Calculated properties

transition-state theory on optB88-vdW//r²SCAN+rVV10 (no better than guessing on published processes) gives the initial uptake of MoCl5 after the inhibitor 2,2,6,6-tetramethyl-3,5-heptanedione (enol) (100 Pa; a layer with a one-molecule gap in each cell wherever it stays) on clean Mo(110) vs. a-Si3N4 bearing 4.3 NH2/nm² and 4.3 NH/nm² (under 10 Pa of precursor) (remark: r2SCAN+rVV10 missed its lab check on sticking probabilities; first steps on ideal surfaces, not a film's selectivity; one patch of a glass that a learned potential made; the slab has a lower form; this approach missed its lab check on selectivity; uptake on Mo(110) may be too high; uptake on Si3N4 may be too high) a log10 of the Mo(110)/Si3N4 uptake rate ratio at 250 °C of 0.0, a log10 of the Mo(110)/Si3N4 uptake rate ratio at 400 °C of 0.0 and a log10 of the Mo(110)/Si3N4 uptake rate ratio at 550 °C of 0.2.